intermetallic NiBi<sub>2</sub> in Fm-3m, No. 225 was studied in optB88-vdW, where its mean atomic volume equals 24.8 Å³/atom.
PrSiS<sub>3</sub> in P2<sub>1</sub>/c, No. 14 was studied in r²SCAN+rVV10, where its mean atomic volume equals 22.6 Å³/atom.